First-principles data

[r²SCAN ΔSCF on r²SCAN+rVV10 geometries] amorphous HfO2 with 6.7 F per nm², surface Hf atom (bonded to 3 O and 3 F, and to C of the adsorbate; 2.7 Å below the adsorbate-free surface's top heavy atom) beside intact adsorbed CO, coverage 0.84 per nm² (remark: its lab check passed, but had no case like this; one small patch, and a learned potential made the glass; the surface is metastable, as it has a lower form; less sure for a transition metal in a compound): Hf 4f7/2 relative binding energy (substrate line set to zero) = 0.79 eV, initial-state contribution to the substrate-referenced hafnium 4f7/2 binding-energy shift = 0.58 eV, screening component of the substrate-referenced hafnium 4f7/2 binding-energy shift = 0.21 eV